Within r2SCAN, Ac₅As₂O₁₀Cl [#12] is found to have an electron mass (at 21° from [101]) of 0.77 m_e, an electron mass (along b) of 0.82 m_e and an electron mass (along [10−1]) of 0.84 m_e.